Simulation summary

## HZO (HfZrO4) (space group No. 7), oxygen–silicon complex (O_i–Si_Hf), polar orthorhombic phase, Hf and Zr in alternate (001) planes, charge -2, at a 3-fold site of O, C1 symmetry, local vibrational mode: the 3rd highest of 3 found about its light atoms, mostly of atoms other than the defect's O and Si
r²SCAN results
remark: its lab check passed, but had no case like this; may lie within the host's longitudinal optical band
isotope shift of the harmonic wavenumber (³⁰Si in place of ²⁸Si at the defect's Si): -1.1 cm-1
isotope shift of the harmonic wavenumber (¹⁸O in place of ¹⁶O at an O 2.44 Å from the defect's O): -13.3 cm-1

## hexagonal lanthanum oxide (space group No. 164), vacancy–nitrogen complex (V_La–N_O), charge +2, at a 4-fold site of O, C1 symmetry, local vibrational mode: the highest of 3, mainly a stretch of O-N
r²SCAN results
remark: its lab check passed, but had no case like this
isotope shift of the harmonic wavenumber (¹⁵N in place of ¹⁴N at the defect's N): -23.5 cm-1
isotope shift of the harmonic wavenumber (¹⁸O in place of ¹⁶O at an O 1.25 Å from the defect's N): -28.4 cm-1